DFT results

With rev-vdW-DF2, we obtain for the band of the twist of SiH2 bonded to two Si (mixed with the wag of SiH2 bonded to two Si; one mode per cell) at the reacting site after the step Si2H6(g) → Si2H5* + H* (at the two atoms of one dimer (bare Si and bare Si)) on clean 2×1-reconstructed Si(001) surface (cell covering 2.4 square nanometres) (remark: not checked against measurements; the product may have lower forms) an IR band intensity per simulation cell (electric field along the surface normal) of 0.1 km/mol.

With r2SCAN with HSE06 band edges + a hydrogenic model with r2SCAN's band mass, we obtain for Li_i in luzonite Ga3AlAs4 (ordered phase of the alloy, optimal growth conditions for incorporation, Li chemical potential -0.87 eV relative to its elemental reference) (remark: a lower state may be missing; not checked against measurements) an E_form at the VBM (q = 0) of 1.30 eV.

With ωB97M-V//ωB97X-D3(BJ), we obtain for the ZrCl4···(CH3)3CNH2 reactant complex on the gas-phase protonolysis pathway to Zr((CH3)3CNH)Cl3 + HCl (multiplicity: singlet) (remark: not checked against measurements) an enthalpy minus the summed enthalpies of the isolated reactants, all at 298 K of -97.8 kJ mol⁻¹.

With PBE0-D3(BJ) on r2SCAN+rVV10 geometries, we obtain for the reaction Si-H + H2 → Si-H + H2 of one molecule with one Si-H bond in amorphous SiCN:H dielectric whose H atomic fraction is 21% (represented by Si46N32C26H28) (site: 1.46 Å Si–H bond selected for low product energy, Si coordinated by 1 H, 2 N and 1 C, leaving H by 1 Si) (remark: the same calculation in r2SCAN+rVV10 missed its lab check on reaction energies; the glass is a bond-switching model; this glass's gap and easiest reactions may be those of defects; an exchange, so it measures only a rearrangement of the glass) a reaction energy ΔE (from the isolated molecule and bare glass, byproduct released as gas, negative if favorable) of 0.00 eV.

Calculations on gaseous MoOCl2F2 with ωB97X-D3(BJ) yield an electric dipole magnitude of 0.10 D.

With r2SCAN+rVV10 on rev-vdW-DF2 geometries, we obtain for an ordered monolayer of the carboxylic acid C7H6O2 (R-COOH → RCOO* + H*, R = phenyl, H* on a surface anion) on bare tetragonal SrTiO3(001), TiO2-ended (3.3 molecules per nm², 1 per cell) (remark: this kind of calculation missed its lab check; such changes were mostly too negative) a coating-induced vacuum level shift without band bending of -1.11 eV.

Calculations on the pre-reactive complex for gas-phase ligand exchange between NbH3Cl2 and BH3 to form NbH4Cl and BH2Cl (multiplicity: singlet) with ωB97X-D3(BJ) yield a d(B–Cl) for the bond formed by the reaction of 3.83 Å and a Mayer bond order (MBO) of the B–Cl bond created during the reaction of 0.00.

With rev-vdW-DF2, we obtain for H2 adsorbed on Si-terminated NiSi2(111) precovered with 7.8 Cl per nm² (1.15 nm² of surface per periodic cell) a d_H–H of the adsorbed species of 0.75 Å.

With DFT (r2SCAN), we obtain for an O atom (bonded to 1 In and 2 Ga; 3.23 Å from the defect) (the higher in shift of 2 such) at an O vacancy (charge 0; the missing O was bonded to 3 Ga; nearest metals Ga at 1.5 Å, Ga at 1.6 Å, Ga at 2.6 Å, In at 3.1 Å and Ga at 3.4 Å) in amorphous In-Ga mixed oxide with a molar In-to-Ga ratio of 1:2 (remark: not checked against measurements; a learned potential made the glass; with the core hole its sign may differ) an O 1s binding energy shift without final-state effects, relative to the O average in the defect-free film of -0.18 eV and an O 1s binding energy shift in the initial-state approximation, relative to the same atom without the defect of -0.43 eV.

With PBEsol on r2SCAN geometries, we obtain for Nb on Pt's site at the coherent twin boundary on (111) in platinum (Pt) (Fm-3m, no. 225) (remark: not checked against measurements; the reference site may not be converged) an E_seg at the site nearest the fault plane, negative for binding of -0.052 eV.

Calculations on V_Ga near the Al2SiO5/(0001)-oriented GaN interface (1.5 Å inside GaN from its N-polar (000-1) interface with Al2SiO5 (interface 2), bonded to 4 N) with hybrid DFT (HSE06) (remark: one site in one model; the defect moves or rebonds away from this site; this method missed its lab check; includes rebonding) yield a vertical CTL from q = +2 to q = +1 with respect to the GaN VBM of 3.11 eV, a Franck-Condon relaxation energy in charge state +1 after the vertical transition from +2 of 1.26 eV, a vertical CTL from q = +1 to q = +2 with respect to the GaN VBM of 0.36 eV, a Franck-Condon relaxation energy in charge state +2 after the vertical transition from +1 of 1.48 eV and a configuration-coordinate difference ΔQ between the +2 and +1 charge states of 14.3 amu^½ Å.

With DFT (r2SCAN), we obtain for Ir migration by the vacancy mechanism in Ti3SiC2 (P63/mmc) (on Si's site, paired with a vacancy of Si) (remark: not checked against measurements; activation energies built on it missed their lab check) an Em in the (001) plane of 0.70 eV and a peak energy of the highest impurity–vacancy exchange step, measured from the most strongly bound impurity–vacancy pair of 0.52 eV.

Calculations on hydrogen interstitial (H_i) in a-In-Sn-Zn-O with In:Sn:Zn = 4:1:1 (averaged across sites) with DD-PBE0 (remark: a learned potential made the glass; leaves out levels buried in the valence band, so may be too shallow) yield a Kohn-Sham eigenvalue of the occupied H state minus E_CBM (q = -1) of -2.09 eV.

With harmonic transition-state theory on rev-vdW-DF2, we obtain for the reaction Cu(hfac)(vtms)* + O* → Cu(vtms)* + CF3C(O)2CHC(CF3)O* on Cu(111) (hfac: hexafluoroacetylacetonate, vtms: vinyltrimethylsilane, SiC5H12) (remark: this method missed its lab check on barriers; only an estimate, as no saddle converged) a log10 k_fwd (s⁻¹ per site, unit coverages) at 200 °C of 3.7, a log10 k_fwd (s⁻¹ per site, unit coverages) at 300 °C of 5.1, a log10 k_fwd (s⁻¹ per site, unit coverages) at 400 °C of 6.1 and a log10 of the reverse rate constant in s⁻¹ at 300 °C, per site at unit coverages of 7.4.

With DFT (PBEsol), we obtain for the band of the antisymmetric Hf-O stretch of O bonded to three Hf (mixed with the bend of OH bonded to three Hf; antisymmetric Hf-O stretch of OH bonded to two Hf; the 2nd highest in wavenumber of 3 such; one mode per cell) at the reacting site after the step O-H* + HfCl4 → O-HfCl3* + HCl on hydroxyl-covered monoclinic HfO2(001) with 7.6 bridged OH groups per nm² (cell covering 1.1 square nanometres) (remark: not checked against measurements; the product may have lower forms; less sure, as it couples to atoms that were held) an IR band intensity per simulation cell (electric field along the surface normal) of 1.2 km/mol.

With r2SCAN+rVV10//rev-vdW-DF2, we obtain for dissociation of cyclic CH(SiI2)CHCHCHCH* into (Cp)* + SiI2* on Si/Ti-terminated Ti5Si3(0001) (remark: the same calculation in rev-vdW-DF2 missed its lab check; the surface itself rearranges; run without spin, with rev-vdW-DF2's change with spin added; the program warned about an electronic state) an intrinsic activation energy of the surface step, from the adsorbed reactant of 1.01 eV.

With DD-PBE0 on HSE06 geometries, we obtain for an Y_Zr-La_Zr pair in zircon-type ZrSiO4 (charge 0, spin 1, about C1 symmetry, nucleus: Y with 8 O at 2.20 to 2.62 Å, part of the defect, 6.04 Å from the atom with the most spin) (remark: the defect's images may have set the spin's place) a spin-up minus spin-down electron count in the atom's Voronoi cell of -0.004 electrons.

Calculations on NH2OH binding to [Ti(H2O)6]³⁺ in water (giving [Ti(NH2OH)(H2O)5]³⁺ + H2O) (ligand, in any protonation state: hydroxylamine) with LC-ωPBE-D3(BJ)/SMD//B3LYP-D4 with no outer waters (remark: the same calculation in ωB97M-V/SMD missed its lab check; the method's mean absolute error on like measurements is 10.4 log units) yield a lg K for complex formation at 25 °C of 7.0.

Calculations on the reaction Si-O + H2S → Si-SH + H-O of one molecule with one Si-O bond in a-HfSiO4 (unperturbed glass, typical 1.65 Å Si–O bond, attacked Si bonded to 4 O, the O that leaves bonded to 1 Si and 2 Hf at 95° and 127° to the bond) with r2SCAN+rVV10 (remark: a learned potential made the glass) yield a Bader charge on the attacked Si atom of 3.23 e and a leaving O Bader charge of -1.50 e.

With TASK, we obtain for V_O+NH near the interface of amorphous HfO2 on amorphous In2O3 (depth in a-HfO2 = 2.0 Å, relative to interface 1) (remark: one site in one model; shallow levels aren't counted; the passivant doesn't stay bonded at the defect; the defect moves or rebonds away from this site; a nearby site is lower; a lower state of another sort isn't counted; includes a wider rearrangement of the stack; a more oxidized form may be more stable) a stable charge state at the VBM of amorphous In2O3 of 6 e.

With PBEsol on HSE06 geometries, we obtain for Hg_Ge in diamond-cubic germanium (Fd-3m, no. 227) (at the measured lattice, charge -1, spin 1/2, about Cs symmetry, nucleus: Ge with 4 Ge at 2.44 to 2.45 Å, 3.94 Å from the atom with the most spin) (remark: probably depends on the cell's size; sensitive to the k-mesh; the isotropic part lacks core polarization) an a_iso(⁷³Ge) of -3.50 MHz and an anisotropic ⁷³Ge hyperfine coupling constant b (A∥ = a + 2b) of -1.23 MHz.

With PBEsol + Landauer transport, we obtain for Ti substituted on the Si site at the CoSi2 (fluorite) Σ5 (310)[001] symmetric tilt boundary (segregant areal density 1.12 nm^-2) (remark: the same calculation in r2SCAN missed its lab check on pure metals' clean boundaries; a lower structure may exist; may not be converged) a segregation-induced change in GB specific resistance of 0.2 fΩ m², an areal resistance of 2.43 fΩ m², a mean electron reflectivity of 66.2 % and a specific Landauer conductance (per unit area) of 0.2729 ×10¹⁵ S/m².

Calculations on the reaction Si-H + H2S → Si-SH + H2 of one molecule with one Si-H bond in hydrogenated amorphous SiC with 42 atomic percent hydrogen (simulated as Si40C44H60) (at one 1.49 Å bond picked for a low transition state, with the attacked Si bonded to 1 H and 3 C, and the leaving H to 1 Si, in the product) with r2SCAN+rVV10 (remark: the glass is a bond-switching model) yield an interatomic distance from the attacked Si center to the S of the reacting molecule of 2.15 Å.

With DD-RSH-CAM, we obtain for Re_In in InAl3As4 (P-43m, no. 215) (alloy with ordered site occupancies) (remark: spin-orbit coupling matters here, and is left out; less sure for a partly filled d or f shell; a charge may not be stable) a charge-state transition level (2+/1+) referenced to the VBM of 0.25 eV and a charge-state transition level (2+/1+) under the CBM of 2.01 eV.